α-NbO<sub>2</sub>(100) (top layer O, then O and Nb, from the bulk band edges) was studied in hybrid DFT (HSE06), where its electron affinity χ equals 3.58 eV.
MgCd<sub>3</sub>Te<sub>4</sub>(110) (space group I-42m, no. 121) (top layer Cd<sub>2</sub>Te<sub>2</sub>, then MgCdTe<sub>2</sub>, from the bulk band edges) was studied in r2SCAN+rVV10, where its electron affinity χ equals 4.11 eV.
ScV<sub>3</sub>O<sub>9</sub>(10-1) (space group C2/c, no. 15) (top layer a half layer of O, then VO, O and O, from the bulk band edges) was studied in hybrid DFT (HSE06), where its electron affinity χ equals 6.13 eV.
Pb<sub>3</sub>SnTe<sub>4</sub>(001) (space group P4/mmm, no. 123) (top layer PbTe, then PbTe and SnTe, from the bulk band edges) was studied in r2SCAN+rVV10, where its electron affinity χ equals 3.74 eV.